Computed values

At the PBE level, a neutral zinc monovacancy (site 3 of 3) in CdO2Zn (No. 8) (36-atom cell, from the pure elements) shows a defect formation energy of 5.19 eV.

At the SevenNet-l3i5+D3(BJ) (machine-learned potential) level, a neutral O vacancy (site 8 of 10) in Ta3NbO10 (Pm) (28-atom cell, from the pure elements) shows a defect formation energy of 5.88 eV.

At the PBEsol level, a neutral oxygen monovacancy (site 2 of 2) in Na2IrO3 (sodium iridate) (No. 12) (36-atom cell, from the pure elements) shows a defect formation energy of 3.42 eV.

At the PBE level, a neutral Al-on-Co antisite in CoAl (P213) (32-atom cell, Co-rich) shows a defect formation energy of 1.20 eV.

According to PBEsol, a neutral Mg vacancy (6-fold site) in Mg2Pd3O8 (P63mc) (26-atom cell, from the pure elements) has a defect formation energy of 7.50 eV.

According to PBE+D3, a neutral Pb vacancy (next to 3 Br and 3 I) in Pb2BrI3 (P3m1) (24-atom cell, from the pure elements) (remark: doubtful: it includes the strain energy of another functional's geometry) has a defect formation energy of 3.79 eV.

According to LDA, a neutral indium monovacancy (next to 3 As and 1 Sb) in AsGaIn2Sb2 (No. 156) (24-atom cell, from the pure elements) (remark: doubtful: it includes the strain energy of another functional's geometry) has a defect formation energy of 3.28 eV.

According to PET-OMat-S (machine-learned potential), a neutral Si vacancy (site 1 of 3) in Ge4Si3C (P3m1) (32-atom cell, from the pure elements) has a defect formation energy of 2.07 eV.

According to BLYP, a neutral vacancy in fcc titanium (27-atom cell, from the pure elements) (remark: doubtful: it includes the strain energy of another functional's geometry) has a defect formation energy of 1.46 eV. In the lab, Ti (P63/mmc) shows a vacancy formation energy of 1.27 eV.

According to r2SCAN, a neutral N interstitial in bcc Fe (Im-3m) (32-atom cell, from the pure elements) has a defect formation energy of -0.13 eV.

At the PET-OMAD-S (machine-learned potential) level, a neutral phosphorus antisite on the arsenic site (next to 2 Al and 2 Ga) in Al3As2GaP2 (No. 1) (32-atom cell, from the pure elements) shows a defect formation energy of -0.21 eV.

At the LDA level, a neutral gallium monovacancy (site 3 of 4) in Ga4S2SeTe (No. 156) (32-atom cell, from the pure elements) (remark: doubtful: it includes the strain energy of another functional's geometry) shows a defect formation energy of 3.05 eV.

At the r2SCAN level, a neutral tellurium monovacancy in Ge2STe (No. 8) (under -2% of biaxial strain in the (100) plane ({0001} on the underlying hexagonal axes), 36-atom cell, from the pure elements) (remark: doubtful: it includes the strain energy of another functional's geometry) shows a defect formation energy of 1.85 eV.

According to PBE, a neutral aluminum monovacancy (site 3 of 3) in Al5LiO8 (No. 53) (28-atom cell, from the pure elements) (remark: doubtful: it includes the strain energy of another functional's geometry) has a defect formation energy of 11.82 eV.

According to LDA, a neutral Se vacancy in beta-InSe (P63/mmc) (under -4.5% of biaxial strain in the (0001) plane, 32-atom cell, In-rich) (remark: doubtful: it includes the strain energy of another functional's geometry) has a defect formation energy of 1.05 eV.

At the PET-MAD-S 1.6 (machine-learned potential) level, a neutral aluminum antisite on the copper site (site 3 of 3) in Ag3AlCu3Sn (No. 6) (32-atom cell, from the pure elements) shows a defect formation energy of 0.10 eV.

At the PBEsol level, a neutral silicon monovacancy (site 3 of 4) in LaSi4Ti3 (No. 6) (32-atom cell, from the pure elements) (remark: doubtful: it includes the strain energy of another functional's geometry) shows a defect formation energy of 2.99 eV.

According to MACE-MPA-0 (machine-learned potential), a neutral Hf vacancy in Ba2HfZrO6 (P4/mmm) (40-atom cell, from the pure elements) has a defect formation energy of 16.24 eV.

According to SevenNet-l3i5 (machine-learned potential), a neutral germanium monovacancy in GeO4Ti (No. 216) (24-atom cell, from the pure elements) has a defect formation energy of 12.33 eV.

At the PET-MAD-S 1.6 (machine-learned potential) level, a neutral arsenic antisite on the antimony site (site 2 of 5) in As2Ga6InSb5 (No. 160) (42-atom cell, from the pure elements) shows a defect formation energy of -0.31 eV.

According to WC, the neutral lithium interstitial in w-boron nitride (under +1.5% of biaxial strain in the (0001) plane, 48-atom cell, B-rich) (remark: doubtful: it includes the strain energy of another functional's geometry) has a defect formation energy of 6.87 eV.

At the SevenNet-0 (machine-learned potential) level, a neutral arsenic antisite on the germanium site in AsGeNZn (No. 156) (36-atom cell, from the pure elements) shows a defect formation energy of 0.38 eV.

At the rev-vdW-DF2 level, the neutral lithium interstitial in Mo2NbS8W (No. 25) (24-atom cell, from the pure elements) (remark: doubtful: the cells may differ in a second way, such as a distortion that only some of them made, so their differences needn't come from the stated change) shows a defect formation energy of -2.06 eV.

According to PBEsol, a neutral scandium antisite on the yttrium site (site 1 of 2) in N8Sc5Y3 (No. 25) (32-atom cell, from the pure elements) has a defect formation energy of -0.55 eV.